Calculated properties

Calculations on the etch step (*O)3SiF + HF(g) → (*O)2SiF2 + *OH (HF breaking the Si-O back bond) on amorphous SiO2 with 1.4 free OH per nm² (at the Si that starts bonded to F at 1.58, O at 1.63, O at 1.63 and O at 1.65 Å, whose 1.65 Å bond breaks, 1.45 nm² cell) with RPBE//r2SCAN+rVV10 (remark: r2SCAN+rVV10 missed its lab check on barriers; one patch of a glass that a learned potential made; one site of one small amorphous model; other bonds change too; the surface is metastable, as it has a lower form) yield a ΔE‡ relative to the adsorbed reactants of 1.48 eV, a relative TS energy (separated reactants = 0) of 1.17 eV and a reverse activation energy of 2.71 eV. With rev-vdW-DF2//r2SCAN+rVV10, we obtain for the etch step (*Si)2(*SiCl)Si• + CF4(g) → (*Si)2(*SiCl)SiF + CF3(g) (the dangling bond taking F from CF4) on Cl-terminated Si(100)-(2×1) (one Cl per dimer atom) (simulation box with 1.18 nm² in-plane area) (remark: r2SCAN+rVV10 missed its lab check on barriers; semilocal DFT tends to lower or remove radicals' barriers) a ΔE‡ relative to the adsorbed reactants of 0.92 eV, a relative TS energy (separated reactants = 0) of 0.77 eV, a backward barrier from the surface-bound products of 1.10 eV and an effective barrier (largest energy rise from an earlier to a later state along the pathway, including desorption) of 0.92 eV.